First-principles data

PbCdSn2TeSe3 in No. 69
functional: r2SCAN
ΔE_f: -0.5 eV atom⁻¹

intermetallic NbNi5 in No. 12
functional: vdW-DF-cx
remark: doubtful: it includes the strain energy of another functional's geometry
ΔE_f: -0.2 eV atom⁻¹